DFT results

When SiH3(NMe2) adsorbed on bare tetragonal SrTiO3(001), SrO-ended (coverage 0.83 per nm², intact) is calculated with r²SCAN+rVV10 (remark: the real surface's reconstruction is left out), the shortest N-Sr bond length between adsorbate and surface is 2.84 Å, the shortest H-Sr bond length between adsorbate and surface is 2.44 Å, the shortest Si-O bond length between adsorbate and surface is 1.66 Å, the largest-magnitude change in Si-H bond length on adsorption (signed) is 0.103 Å and the largest-magnitude change in Si-N bond length on adsorption (signed) is 0.087 Å.